Computed values

At the r2SCAN+rVV10 level, Ni/Ag(111) (single adatom, 1.5% biaxial tensile strain) (remark: this method missed its lab check on metal adatoms) shows an adatom adsorption energy, E_ads = E(slab+atom) − E(slab) − E(atom) of -2.633 eV.
At the RPBE level, Al/Cu(110) (single adatom, 1.5% biaxial tensile strain) (remark: the same calculation in r2SCAN+rVV10 missed its lab check on metal adatoms) shows an adatom adsorption energy, E_ads = E(slab+atom) − E(slab) − E(atom) of -3.321 eV.